Au3CuIn in Pmmn, no. 59 by r²SCAN => volume 18.4 Å³ per atom